DFT results

| Crystal | Space group | Method | Magnetization M [μ_B/atom] |
|---|---|---|---|
| zirconium tetrafluoride | I4_1/amd, no. 141 | r2SCAN+rVV10 | 0.0 |